HSE06 run on near-interface Ga dangling bond (N3 backbonds) + OH, SiO2 on polar Al0.25Ga0.75N, site in Al0.25Ga0.75N, distance to interface 1 = 0.5 Å, Al0.25Ga0.75N(0001) metal face next to SiO2 (remark: one site in one model; shallow levels aren't counted; a lower structure may be missing; the passivant also bonds to other atoms) finished: lowest-energy charge state over the entire Al0.25Ga0.75N bandgap = 0.00 e
HSE06 run on silicon on the gallium site near the interface of Si3N4 on polar-face Al0.25Ga0.75N, 1.5 Å into Al0.25Ga0.75N from interface 2, N-polarity (000-1) face of Al0.25Ga0.75N touching Si3N4, 4 bonds to N (remark: one site in one model; shallow levels aren't counted) finished: lowest-energy charge state over the entire Al0.25Ga0.75N bandgap = 1 e